DFT results

crystal & symmetry & case & method & result \\
\hline
MgTaN2 & I41/amd & - & HSE06 hybrid DFT & N(E) within ~0.2 eV of E$_F$ 0.165 states/eV per atom \\
AtCl$_3$ & Cmc2$_1$ & [100]–[001] shear strain: +3.6% & r2SCAN+D3(BJ) & theoretical minimum direct band gap 1.564 eV \\